Simulation summary

Q: What does DFT-LDA give for wurtzite-structure Al0.75Sc0.25N containing 8.33 at.% magnesium and 8.33 at.% silicon relative to total cations (unstressed, disorder represented by a single Al28Sc12Si4Mg4N48 quasirandom cell)?
A: The longitudinal sound speed along c at open circuit is 8.95 km/s.

Task: estimate the DFT-LDA result for wurtzite-structure AlN containing 16.7 at.% zinc and 16.7 at.% hafnium relative to total cations ((0001) thin film under 0% biaxial strain, one quasirandom Al32Zn8Hf8N48 supercell) (remark: not checked against measurements).
Answer: longitudinal sound speed along c at open circuit 7.42 km/s

Task: estimate the DFT-LDA result for wurtzite AlN with Sc on 8.33% of the cation sites ((0001) film at +2% biaxial strain, one quasi-random Al44Sc4N48 cell) (remark: not checked against measurements).
Answer: longitudinal sound speed along c at open circuit 9.79 km/s

Q: What does r2SCAN+rVV10 give for wurtzite Al0.67Sc0.33N with La on 16.7% of the cation sites (stress-free, one quasi-random Al24Sc16La8N48 cell)?
A: The longitudinal sound speed along c at open circuit is 7.38 km/s.